When beta-thorium tetrachloride(110) (t_film = 17.9 Å) is calculated with rev-vdW-DF2, the electron affinity is 4.7 eV.
We ran HSEsol on O4SiSn(100) [#82] (t_film = 5.3 Å) and found that its electron affinity is 4.7 eV.
We ran DFT-LDA on AlN2Sc(11-20) [#160] (t_film = 6.5 Å) and found that its electron affinity is 2.6 eV.
When Cd2Hg3Te6Zn(010) [#8] (t_film = 6.7 Å) is calculated with WC, the electron affinity is 3.4 eV.
When S2SnSr(010) [#14] (t_film = 11.7 Å) is calculated with DFT (PBEsol), the electron affinity is 2.4 eV.
When the (11-20) surface of InGaSb2 [P3m1] (6.7 Å film) is calculated with DFT (PBE), the electron affinity is 4.2 eV.
Experimentally, BN (cubic, F-43m) has an electron affinity of -0.3 eV. When a sheet of boron nitride [#187] (number of layers: 1) is calculated with MS2, the electron affinity is 1.0 eV.
When H-lanthanum borate(010) [#11] (t_film = 7.7 Å) is calculated with HSE06+D3(BJ), the electron affinity is 2.0 eV.
We ran RPBE on NbO5V(010) [#8] (t_film = 9.3 Å) and found that its electron affinity is 4.7 eV.
When titanium orthosilicate(100) [#65] (t_film = 12.6 Å) is calculated with WC, the electron affinity is 6.3 eV.
We ran DFT (PBEsol) on Al2As3Ga2Sb(11-20) [#160] (t_film = 10.4 Å) and found that its electron affinity is 4.3 eV.
When the (100) surface of Mg4Zn3O7 [C2/m] (9.5 Å film) is calculated with HSE06@PBE, the electron affinity is 2.4 eV.